{"compound": "rhombohedral FePt4", "space_group": "R-3m", "system": "aluminum replacing iron (AlFe), 1 in 7", "method": "PBEsol", "lattice constant a [Å]": 2.738, "lattice constant c [Å]": 33.46, "mean distance from the doped site to its 12 nearest neighbours [Å]": 2.699, "change in volume per atom [%]": 0.210}
{"compound": "SnSSe", "system": "Sb substituting for S in a sheet, 1 in 12", "method": "HSE06", "lattice constant a [Å]": 3.758, "lattice constant b [Å]": 6.490, "height between the outermost atoms [Å]": 3.606, "mean distance from the doped site to its 3 nearest neighbours [Å]": 2.964, "change in area per atom [%]": 0.668}
{"compound": "rhombohedral Mg4Pd5Bi4", "space_group": "R3m", "system": "indium replacing magnesium (InMg) (13-fold site), 25% In", "method": "r2SCAN", "lattice constant a [Å]": 4.621, "lattice constant c [Å]": 45.48, "mean distance from the doped site to its 13 nearest neighbours [Å]": 3.099, "change in volume per atom [%]": 1.604}
{"compound": "Heusler FeCo2Ge", "space_group": "Fm-3m", "system": "Ru substituting for Ge, 1 in 8", "method": "r2SCAN", "lattice constant a [Å]": 5.730, "mean distance from the doped site to its 8 nearest neighbours [Å]": 2.486, "change in volume per atom [%]": 1.410}